{"formula": "SnGeSSe₃", "sg": "C2/m, monoclinic", "case": "neutral vacant Se site (site 3 of 3), 24-atom supercell, elemental reference states", "xc": "PET-MAD-S 1.6+D3(BJ) (machine-learned potential)", "formation energy [eV]": 0.91}
{"formula": "Cd₄Hg₂SSe₅", "sg": "R3, rhombohedral", "case": "Al-for-Hg substitution (site 1 of 2), sublattice concentration 1/4", "xc": "r2SCAN", "lattice constant a [Å]": 7.477, "lattice constant c [Å]": 20.98, "mean distance from the doped site to its 4 nearest neighbours [Å]": 2.408, "change in volume per atom [%]": -0.910}
{"formula": "HfTiCu(110) surface", "sg": "P4/nmm, tetragonal", "case": "6.5 Å thick", "xc": "r2SCAN+rVV10", "work function [eV]": 4.10}
{"formula": "Lu₅Ir₂(110) surface", "sg": "C2/c, monoclinic", "case": "11.6 Å thick", "xc": "r2SCAN+SOC", "work function [eV]": 3.20}
{"formula": "Bi5SbSe3Te6", "sg": "Cm", "case": "sheet, 1 layer", "xc": "r2SCAN+D3(BJ)", "mean distance to the nearest neighbour [Å]": 2.995, "height between the outermost atoms [Å]": 7.458, "lattice constant a [Å]": 4.281, "lattice constant b [Å]": 22.22}
{"formula": "Mg₄La₂PtPd", "sg": "Amm2, orthorhombic", "xc": "r2SCAN", "volume [Å³ per atom]": 23.6}
{"formula": "B₃N₂As", "sg": "P3m1, trigonal", "case": "neutral vacant N site (site 3 of 4), 48-atom supercell", "xc": "r2SCAN", "density of states within about 0.4 eV of the Fermi level [states/eV per atom]": 0.076}
{"formula": "Y₃As₂PO₁₂", "sg": "C222, orthorhombic", "xc": "MACE-MPA-0 (machine-learned potential)", "volume [Å³ per atom]": 22.6}
{"formula": "ScSi2NbO8", "sg": "I-4", "xc": "r2SCAN", "lattice constant a [Å]": 4.662, "lattice constant c [Å]": 10.39}
{"formula": "Ta₂NbV₂N₅", "sg": "P3m1, trigonal", "case": "W-for-vanadium substitution (site 1 of 2), sublattice concentration 1/8", "xc": "r2SCAN", "substitution energy [eV]": 1.42}
{"formula": "Y₂Cu₂GeSn(11-20) surface", "sg": "P3m1, trigonal", "case": "6.5 Å thick", "xc": "LDA", "work function [eV]": 4.03}
{"formula": "Cs₂GeSe₄", "sg": "P-1, triclinic", "case": "neutral vacant Ge site, 28-atom supercell", "xc": "r2SCAN", "calculated widest gap near the Fermi level [eV]": 1.235, "calculated gap between filled and empty levels [eV]": 1.235}
{"formula": "Ti2CuAl", "sg": "P3m1", "case": "neutral Ti vacancy (site 2 of 4), 32-atom cell, from the pure elements", "xc": "r2SCAN", "formation energy [eV]": 1.64}
{"formula": "MgAl2O4", "sg": "Cmcm", "case": "Bi substituting for Mg, 1 in 10", "xc": "WC", "remark": "doubtful: it includes the strain energy of another functional's geometry", "substitution energy [eV]": 9.21}
{"formula": "WMo2Ge3Si3", "sg": "Cm", "case": "Nb substituting for Mo (next to 6 Ge and 4 Si), 1 in 6", "xc": "r2SCAN", "remark": "doubtful: it includes the strain energy of another functional's geometry", "substitution energy [eV]": -0.20}
{"formula": "V2Au3", "sg": "P4/nmm", "case": "(110) surface, 7.0 Å film", "xc": "r2SCAN", "remark": "not the ground state; doubtful: the cells may be in different spin or electronic states, so their differences needn't come from the stated change", "density of states within about 0.2 eV of the Fermi level [states/eV per atom]": 0.532, "spin polarisation near the Fermi level [%]": 18.16}
{"formula": "HfZrSe₃Te", "sg": "C2/m, monoclinic", "case": "isolated sheet, 2-layer", "xc": "HSE06+D3", "ionization energy [eV]": 5.59}
{"formula": "Zr₂Co₂Al(010) surface", "sg": "Immm, orthorhombic", "case": "15.6 Å thick", "xc": "r2SCAN", "mean distance to the nearest neighbour [Å]": 2.445, "distance between the film's outermost nuclei [Å]": 14.76, "shortest distance between two atoms [Å]": 2.168}
{"formula": "Ca5Mg4Al", "sg": "P4/mmm", "xc": "TM", "remark": "doubtful: it includes the strain energy of another functional's geometry", "formation energy [eV per atom]": -0.09}
{"formula": "PdPt₃Si₄", "sg": "Pm, monoclinic", "xc": "r2SCAN", "density of states within about 0.4 eV of the Fermi level [states/eV per atom]": 0.242, "shear modulus (Hill average) [GPa]": 75.93, "Young's modulus (Hill average) [GPa]": 200.1, "energy of mixing from PtSi and PdSi in the Pnma structure [meV/atom]": -7.703, "Poisson's ratio (Hill average)": 0.318, "longitudinal speed of sound in a polycrystal [km/s]": 5.055}
{"formula": "Co₃PdNi₂(110) surface", "sg": "P4/mmm, tetragonal", "case": "3.5 Å thick", "xc": "HSE06", "calculated band gap [eV]": 0.00}
{"formula": "Fe₅PtPd₄(110) surface", "sg": "P4/mmm, tetragonal", "case": "7.6 Å thick", "xc": "PBEsol", "magnetic moment [μB per atom]": 1.70}
{"formula": "PdAl", "sg": "P2₁3, cubic", "xc": "rMS-RPBEl", "density of states within about 0.4 eV of the Fermi level [states/eV per atom]": 0.268}
{"formula": "Ta₄Mo₅(110) surface", "sg": "I4/mmm, tetragonal", "case": "6.8 Å thick", "xc": "r2SCAN", "surface energy [J/m²]": 2.95}